First-principles data

compound & symmetry & case & theory & remark & result \\
\hline
B3 AlAs & - & complex of an Al monovacancy and a H interstitial defect (V_Al–H_i), ground-state configuration in each charge state & DFT-HSE06 & the spin is unsure; not checked against measurements & defect level E(0/-1) − Ev, hydrostatic strain with ΔV/V₀ = -1.5% 0.669 eV; defect level E(0/-1) − Ev, hydrostatic strain with ΔV/V₀ = +1.5% 0.694 eV; thermodynamic transition level 0/-1 above the valence band edge for +2% biaxial strain on (001), in the most stable defect orientation 0.578 eV; ε(0/-1) − E_VBM for the lowest-energy orientation under [110] uniaxial stress at -1% strain 0.617 eV; ε(0/-1) − E_VBM for the lowest-energy orientation under [110] uniaxial stress at +1% strain 0.654 eV \\
zircon (ZrSiO4) & - & complex of a P dopant on a Si site and a H interstitial defect (P_Si–H_i), ground-state configuration in each charge state & DFT-HSE06 & it may have changed its form; not checked against measurements & defect level E(0/-2) − Ev, hydrostatic strain with ΔV/V₀ = -1.5% 5.962 eV \\
A-type La2O3 & - & complex of a F dopant on an O site and a Zr dopant on a La site (F_O–Zr_La), ground-state configuration in each charge state & DFT-HSE06 & the supercell may bias an open shell's anisotropy; not checked against measurements & defect level E(+2/+1) − Ev, hydrostatic strain with ΔV/V₀ = -1.5% 4.650 eV; defect level E(+2/+1) − Ev, hydrostatic strain with ΔV/V₀ = +1.5% 4.638 eV; (+2/+1) charge transition level above the VBM at -2% biaxial strain in the (001) plane 4.690 eV; ε(+2/+1) − E_VBM for the lowest-energy orientation under [100] uniaxial stress at -1% strain 4.610 eV; ε(+2/+1) − E_VBM for the lowest-energy orientation under [100] uniaxial stress at +1% strain 4.615 eV \\
zinc-blende CdTe & - & complex of a F dopant on a Te site and a Cd monovacancy (F_Te–V_Cd), ground-state configuration in each charge state & DFT-HSE06 & not checked against measurements & defect level E(+1/-1) − Ev, hydrostatic strain with ΔV/V₀ = -1.5% 0.298 eV; defect level E(+1/-1) − Ev, hydrostatic strain with ΔV/V₀ = +1.5% 0.394 eV; thermodynamic transition level +1/-1 above the valence band edge for -2% biaxial strain on (001), in the most stable defect orientation 0.297 eV; thermodynamic transition level +1/-1 above the valence band edge for +2% biaxial strain on (001), in the most stable defect orientation 0.324 eV; ε(+1/-1) − E_VBM for the lowest-energy orientation under [110] uniaxial stress at -1% strain 0.315 eV; ε(+1/-1) − E_VBM for the lowest-energy orientation under [110] uniaxial stress at +1% strain 0.342 eV \\
monoclinic ZrO2 & - & complex of a Sc dopant on a Zr site and an O monovacancy (Sc_Zr–V_O), ground-state configuration in each charge state & DFT-HSE06 & the supercell may bias an open shell's anisotropy; its two charges lie on unlike sites or axes; not checked against measurements & defect level E(+1/0) − Ev, hydrostatic strain with ΔV/V₀ = -1.5% 4.021 eV; defect level E(+1/0) − Ev, hydrostatic strain with ΔV/V₀ = +1.5% 4.047 eV; (+1/0) charge transition level above the VBM at -2% biaxial strain in the (001) plane 4.107 eV; (+1/0) charge transition level above the VBM at +2% biaxial strain in the (001) plane 4.021 eV; defect level E(+1/0) − Ev, uniaxially stressed along [100] to -1% strain 4.048 eV; defect level E(+1/0) − Ev, uniaxially stressed along [100] to +1% strain 4.006 eV \\
alpha-Al2O3 & - & complex of a Cl dopant on an O site and a Ge dopant on an Al site (Cl_O–Ge_Al), ground-state configuration in each charge state & DFT-HSE06 & the supercell may bias an open shell's anisotropy; not checked against measurements & defect level E(0/-1) − Ev, hydrostatic strain with ΔV/V₀ = -1.5% 7.093 eV; defect level E(0/-1) − Ev, hydrostatic strain with ΔV/V₀ = +1.5% 6.931 eV; (0/-1) charge transition level above the VBM at -2% biaxial strain in the (001) plane 7.140 eV; (0/-1) charge transition level above the VBM at +2% biaxial strain in the (001) plane 6.647 eV; ε(0/-1) − E_VBM for the lowest-energy orientation under [100] uniaxial stress at -1% strain 7.027 eV; ε(0/-1) − E_VBM for the lowest-energy orientation under [100] uniaxial stress at +1% strain 6.938 eV \\
α-Ge & - & S substitutional (S_Ge), ground-state configuration in each charge state & DFT-HSE06 & - & defect level E(+1/0) − Ev, hydrostatic strain with ΔV/V₀ = -1.5% 0.457 eV; defect level E(+1/0) − Ev, hydrostatic strain with ΔV/V₀ = +1.5% 0.494 eV; thermodynamic transition level +1/0 above the valence band edge for -2% biaxial strain on (001), in the most stable defect orientation 0.333 eV; thermodynamic transition level +1/0 above the valence band edge for +2% biaxial strain on (001), in the most stable defect orientation 0.321 eV; ε(+1/0) − E_VBM for the lowest-energy orientation under [110] uniaxial stress at -1% strain 0.364 eV; ε(+1/0) − E_VBM for the lowest-energy orientation under [110] uniaxial stress at +1% strain 0.404 eV \\
3C-GaP & - & Sb dopant on a Ga site (Sb_Ga), ground-state configuration in each charge state & DFT-HSE06 & not checked against measurements & defect level E(+2/+1) − Ev, hydrostatic strain with ΔV/V₀ = -1.5% 1.078 eV; defect level E(+2/+1) − Ev, hydrostatic strain with ΔV/V₀ = +1.5% 1.043 eV; (+2/+1) charge transition level above the VBM at -2% biaxial strain in the (001) plane 0.995 eV; (+2/+1) charge transition level above the VBM at +2% biaxial strain in the (001) plane 0.888 eV; defect level E(+2/+1) − Ev, uniaxially stressed along [110] to -1% strain 0.996 eV; defect level E(+2/+1) − Ev, uniaxially stressed along [110] to +1% strain 1.003 eV \\
monoclinic HfO2 & #14 & complex of a Ca dopant on a Hf site and a W dopant on a Hf site (Ca_Hf–W_Hf), ground-state configuration in each charge state & DFT-HSE06 & the supercell may bias an open shell's anisotropy; not checked against measurements & defect level E(-1/-2) − Ev, hydrostatic strain with ΔV/V₀ = -1.5% 4.058 eV; defect level E(-1/-2) − Ev, hydrostatic strain with ΔV/V₀ = +1.5% 3.942 eV; (-1/-2) charge transition level above the VBM at -2% biaxial strain in the (001) plane 4.189 eV; (-1/-2) charge transition level above the VBM at +2% biaxial strain in the (001) plane 3.866 eV; defect level E(-1/-2) − Ev, uniaxially stressed along [100] to -1% strain 4.042 eV; defect level E(-1/-2) − Ev, uniaxially stressed along [100] to +1% strain 3.929 eV \\
wurtzite AlN & - & complex of a Zr dopant on an Al site and interstitial N (Zr_Al–N_i), ground-state configuration in each charge state & DFT-HSE06 & not checked against measurements & defect level E(0/-2) − Ev, hydrostatic strain with ΔV/V₀ = -1.5% 4.362 eV; defect level E(0/-2) − Ev, hydrostatic strain with ΔV/V₀ = +1.5% 4.357 eV; (0/-2) charge transition level above the VBM at -2% biaxial strain in the (001) plane 4.470 eV; (0/-2) charge transition level above the VBM at +2% biaxial strain in the (001) plane 4.198 eV; ε(0/-2) − E_VBM for the lowest-energy orientation under [100] uniaxial stress at -1% strain 4.365 eV; ε(0/-2) − E_VBM for the lowest-energy orientation under [100] uniaxial stress at +1% strain 4.321 eV \\
HfZrO4 & #7 & complex of a C dopant on an O site and a Sr dopant on a Hf site (C_O–Sr_Hf), ordered alloy, ground-state structure in each charge state & DFT-HSE06 & the supercell may bias an open shell's anisotropy; its two charges lie on unlike sites or axes; not checked against measurements & defect level E(-1/-2) − Ev, hydrostatic strain with ΔV/V₀ = -1.5% 3.535 eV; defect level E(-1/-2) − Ev, hydrostatic strain with ΔV/V₀ = +1.5% 3.488 eV; (-1/-2) charge transition level above the VBM at -2% biaxial strain in the (001) plane 3.456 eV; defect level E(-1/-2) − Ev, uniaxially stressed along [100] to -1% strain 3.500 eV; defect level E(-1/-2) − Ev, uniaxially stressed along [100] to +1% strain 3.516 eV \\
sinoite (Si2N2O) & - & Bi dopant on a Si site (Bi_Si), ground-state configuration in each charge state & DFT-HSE06 & the supercell may bias an open shell's anisotropy; not checked against measurements & defect level E(+1/0) − Ev, hydrostatic strain with ΔV/V₀ = -1.5% 1.962 eV; defect level E(+1/0) − Ev, hydrostatic strain with ΔV/V₀ = +1.5% 1.851 eV; (+1/0) charge transition level above the VBM at -2% biaxial strain in the (001) plane 2.136 eV; (+1/0) charge transition level above the VBM at +2% biaxial strain in the (001) plane 1.759 eV; defect level E(+1/0) − Ev, uniaxially stressed along [100] to -1% strain 1.981 eV; defect level E(+1/0) − Ev, uniaxially stressed along [100] to +1% strain 1.819 eV \\
beta-Ga2O3 & C2/m & Mg on Ga's site next to Zn on Ga's site, in its lowest form at each charge & DFT-HSE06 & the pair may not be bound; the supercell may bias an open shell's anisotropy; its two charges lie on unlike sites or axes; not checked against measurements & defect level E(-1/-2) − Ev, hydrostatic strain with ΔV/V₀ = -1.5% 1.599 eV; defect level E(-1/-2) − Ev, hydrostatic strain with ΔV/V₀ = +1.5% 1.600 eV; (-1/-2) charge transition level above the VBM at -2% biaxial strain in the (001) plane 1.564 eV; (-1/-2) charge transition level above the VBM at +2% biaxial strain in the (001) plane 1.571 eV; defect level E(-1/-2) − Ev, uniaxially stressed along [100] to -1% strain 1.576 eV; defect level E(-1/-2) − Ev, uniaxially stressed along [100] to +1% strain 1.624 eV \\
ZnTe & F-43m & Al on Zn's site next to Al on Zn's site, in its lowest form at each charge & DFT-HSE06 & the pair may not be bound; not checked against measurements & defect level E(+2/0) − Ev, hydrostatic strain with ΔV/V₀ = -1.5% 1.733 eV; defect level E(+2/0) − Ev, hydrostatic strain with ΔV/V₀ = +1.5% 1.769 eV; thermodynamic transition level +2/0 above the valence band edge for -2% biaxial strain on (001), in the most stable defect orientation 1.647 eV; thermodynamic transition level +2/0 above the valence band edge for +2% biaxial strain on (001), in the most stable defect orientation 1.666 eV; ε(+2/0) − E_VBM for the lowest-energy orientation under [110] uniaxial stress at -1% strain 1.690 eV; ε(+2/0) − E_VBM for the lowest-energy orientation under [110] uniaxial stress at +1% strain 1.722 eV \\